Ga2Sc3N5 in C2/m / DFT-r2SCAN / directionally averaged hole effective mass (harmonic mean) 0.466 m₀
CaSc2ZrO6 in R3, No. 146 / DFT-r2SCAN (remark: doubtful) / directionally averaged hole effective mass (harmonic mean) 2.370 m₀